We ran GGA-PBEsol on PbHf2N [P6_3/mmc, no. 194] and found that its c33 is 231.4 GPa, its c44 is 72.08 GPa, its polycrystalline Poisson's ratio ν (Hill average) is 0.302, its vL (polycrystal) is 4.118 km/s, its vt (polycrystal) is 2.195 km/s and its Debye temperature from elastic wave velocities is 284.5 K.